Calculated properties

formula  symmetry  system  method  remark  rigid ΔW_sep per P atom (doped minus pure crystal) [eV]  ideal cleavage strength (rigid separation, estimated at the opening where the r2SCAN stress peaks) [GPa]  peak traction change Δσ_max/σ_max,0 relative to the pure crystal (estimated at the r²SCAN peak opening) [%]
cubic Rh  Fm3̄m  brittle cleavage along a (111) sheet of P solutes occupying Rh lattice sites, phosphorus sheet concentration 4.0/nm², equivalent to 1 in every 4 primitive planar cells, neutral supercell, split at an interlayer distance of 2.19 Å  PBEsol on rescaled r²SCAN geometries  not checked against measurements  -1.06  32.7  -13.5